First-principles data

Stillinger-Weber (force field) run on CdZn3Se3Te [Pmm2], +1.8% shear strain between [010] and [100] finished: strain energy per atom = 0.610 meV atom⁻¹, shearing stress = 0.428 GPa
PET-OMAD-S (machine-learned potential) run on vanadium molybdenum carbide VMo3C2 [Pc], -2% biaxial strain in the (001) plane finished: strain energy per atom = 14.82 meV atom⁻¹, mean in-plane stress (negative in compression) = -10.29 GPa
GFN1-xTB (tight binding) run on WMoS4, sheet, +1% uniaxial strain in its plane, at right angles to a shortest lattice vector finished: strain energy per atom = 0.871 meV atom⁻¹, σ_2D (uniaxial, tensile positive) = 0.907 N/m
PBE run on GeSi3 [Fmm2], +1% biaxial strain in the (100) plane finished: strain energy per atom = 2.231 meV atom⁻¹, mean in-plane stress (negative in compression) = 1.584 GPa
r2SCAN run on tungsten molybdenum oxide W3MoO12 [Pmm2], +3% uniaxial strain along [010], other dimensions held finished: strain energy per atom = 13.04 meV atom⁻¹, uniaxial stress σ (positive in tension) = 9.847 GPa
RPBE run on vacancy-ordered double perovskite Cs2PbCl6 [Fm-3m], +2.25% uniaxial strain along [111] finished: strain energy per atom = 0.907 meV atom⁻¹, uniaxial stress σ (positive in tension) = 0.355 GPa
BKS (force field) run on beta-tridymite SiO2 [P63/mmc], +3% shear strain between [1-100] and [11-20] finished: strain energy per atom = 2.429 meV atom⁻¹, shearing stress = 1.536 GPa
rev-vdW-DF2 run on α-SnSe, -1.6% biaxial strain in the (100) plane finished: strain energy per atom = 3.854 meV atom⁻¹, mean in-plane stress (negative in compression) = -1.435 GPa
MEAM (force field) run on CoAl [R-3m], +0.5% biaxial strain in the (0001) plane finished: strain energy per atom = 0.318 meV atom⁻¹, mean in-plane stress (negative in compression) = 0.789 GPa
SevenNet-l3i5 (machine-learned potential) run on CuIn2Sn2 intermetallic [C2/c], -1% biaxial strain in the (100) plane finished: strain energy per atom = 0.746 meV atom⁻¹, mean in-plane stress (negative in compression) = -0.490 GPa
GFN1-xTB (tight binding) run on InGaPAs [R3m], -0.75% uniaxial strain along [0001] finished: strain energy per atom = 0.416 meV atom⁻¹, uniaxial stress σ (positive in tension) = -0.723 GPa
LDA run on zirconium platinum sulfide ZrPtS4 [P2/m], -1.5% uniaxial strain along [010] (remark: doubtful: it includes the strain energy of another functional's geometry) finished: strain energy per atom = 0.093 meV atom⁻¹
PBE run on V2SiN2S2 [P-6m2], -2.4% biaxial strain in the (0001) plane finished: strain energy per atom = 22.01 meV atom⁻¹, mean in-plane stress (negative in compression) = -13.05 GPa
r2SCAN run on GaAl2Sb2As [Imm2], +1% biaxial strain in the (001) plane finished: strain energy per atom = 1.578 meV atom⁻¹, mean in-plane stress (negative in compression) = 0.937 GPa
PBEsol run on cobalt nickel germanide Co3NiGe4 [R3], +1.6% biaxial strain in the (0001) plane, other dimensions held finished: strain energy per atom = 7.380 meV atom⁻¹, mean in-plane stress (negative in compression) = 5.809 GPa
CHGNet 0.3.0 (machine-learned potential) run on gallium aluminum arsenide GaAl3As4 [Amm2], -3% uniaxial strain along [100] finished: strain energy per atom = 1.531 meV atom⁻¹, uniaxial stress σ (positive in tension) = -0.701 GPa